First-principles data

| crystal | space group | method | result |
|---|---|---|---|
| NaSn2As2 | R-3m | r²SCAN+rVV10 | maximum directional plasma frequency ω_p,max 3.06 eV; range of the plasma energy ħω_p over all directions (highest minus lowest) 1.09 eV |
| cubic Ga4Zn4Ca7 | P-43m | r²SCAN+rVV10 | maximum directional plasma frequency ω_p,max 0.90 eV; range of the plasma energy ħω_p over all directions (highest minus lowest) 0.00 eV |
| hexagonal Ag3Pt2 | P63/mmc | r²SCAN+rVV10 | maximum directional plasma frequency ω_p,max 7.05 eV; range of the plasma energy ħω_p over all directions (highest minus lowest) 1.15 eV |
| tetragonal Ru2Y7N4 | I4/mmm | r²SCAN+rVV10 | maximum directional plasma frequency ω_p,max 4.19 eV; range of the plasma energy ħω_p over all directions (highest minus lowest) 3.28 eV |
| orthorhombic IrLu3 | Pnma | r²SCAN+rVV10 | maximum directional plasma frequency ω_p,max 2.24 eV; range of the plasma energy ħω_p over all directions (highest minus lowest) 0.15 eV |
| V2Mo3Si3 | Fmm2 | r²SCAN+rVV10 | maximum directional plasma frequency ω_p,max 2.62 eV |
| orthorhombic NbPS | Immm | r²SCAN+rVV10 | maximum directional plasma frequency ω_p,max 3.12 eV; range of the plasma energy ħω_p over all directions (highest minus lowest) 1.41 eV |
| rhombohedral Pt2Pr3 | R-3 | r²SCAN+rVV10 | maximum directional plasma frequency ω_p,max 2.11 eV; range of the plasma energy ħω_p over all directions (highest minus lowest) 0.00 eV |
| orthorhombic InHf3H2 | Ama2 | r²SCAN+rVV10 | maximum directional plasma frequency ω_p,max 3.83 eV; range of the plasma energy ħω_p over all directions (highest minus lowest) 0.56 eV |
| SrCu | P63/mmc | r²SCAN+rVV10 | maximum directional plasma frequency ω_p,max 4.11 eV; range of the plasma energy ħω_p over all directions (highest minus lowest) 0.28 eV |
| tetragonal IrYC | P42/mmc | r²SCAN+rVV10 | maximum directional plasma frequency ω_p,max 5.59 eV; range of the plasma energy ħω_p over all directions (highest minus lowest) 2.55 eV |
| rhombohedral RhPtTe2 | R3m | r²SCAN+rVV10 | maximum directional plasma frequency ω_p,max 6.65 eV; in-plane averaged ω_p 6.65 eV |
| rhombohedral Nb3P2Te2 | R-3m | r²SCAN+rVV10 | maximum directional plasma frequency ω_p,max 3.67 eV; range of the plasma energy ħω_p over all directions (highest minus lowest) 2.40 eV |
| hexagonal MoPo2Te2 | P-6m2 | r²SCAN+rVV10 | maximum directional plasma frequency ω_p,max 5.33 eV; in-plane averaged ω_p 5.33 eV |
| hexagonal SnIrZr | P-62m | r²SCAN+rVV10 | maximum directional plasma frequency ω_p,max 4.79 eV; range of the plasma energy ħω_p over all directions (highest minus lowest) 3.96 eV |
| hexagonal ordered Sr0.4Ca0.6GaSi | P-6m2 | r²SCAN+rVV10 | maximum directional plasma frequency ω_p,max 3.87 eV; range of the plasma energy ħω_p over all directions (highest minus lowest) 1.51 eV |
| hexagonal Ru2Y2I | P63/mmc | r²SCAN+rVV10 | maximum directional plasma frequency ω_p,max 2.63 eV; ratio of the second-smallest to the smallest plasma frequency 4.5 |
| hexagonal Pb2InRh3 | P6/mmm | r²SCAN+rVV10 | maximum directional plasma frequency ω_p,max 6.52 eV; range of the plasma energy ħω_p over all directions (highest minus lowest) 4.18 eV |
| PtBe12 | I4/mmm | r²SCAN+rVV10 | maximum directional plasma frequency ω_p,max 5.11 eV; range of the plasma energy ħω_p over all directions (highest minus lowest) 1.45 eV |